Task: estimate the transition-state theory on optB88-vdW//r2SCAN+rVV10 (no better than guessing on published processes) result for the initial uptake of bis(ethylcyclopentadienyl)ruthenium after the inhibitor benzotriazole (100 Pa; a layer with a one-molecule gap in each cell wherever it stays) on bare Ru(0001) versus amorphous Si3N4 with 4.3 NH2 and 4.3 NH per nm² (precursor at 10 Pa) (remark: r2SCAN+rVV10 missed its lab check on sticking probabilities; first steps on ideal surfaces, not a film's selectivity; one patch of a glass that a learned potential made; the limits are for a further step that takes 1 s or no time; the slab has a lower form; this approach missed its lab check on selectivity; uptake on Ru(0001) may be too high).
Answer: lower limit of log10 of the uptake rate on Ru(0001) over that on Si3N4 (150 °C) 0.0 and upper limit of log10 of the uptake rate on Ru(0001) over that on Si3N4 (150 °C) 22.7